Calculated properties

Ag4TeO5 [I4/m], (100) face, 12.4 Å thick film / GAM / E_vac − E_F: 6.10 eV
Zr2SeTe3 [P-3m1], sheet, 3L / r2SCAN+SOC / E_vac − E_F: 5.05 eV
MoNi8 [I4/mmm], (100) face, 11.2 Å thick film / HISS (remark: doubtful: the cells may be in different spin or electronic states, so their differences needn't come from the stated change) / E_vac − E_F: 4.84 eV
Ni2AuZn [Pmmn], (100) face, 4.2 Å thick film / DFT (PBEsol) / E_vac − E_F: 5.05 eV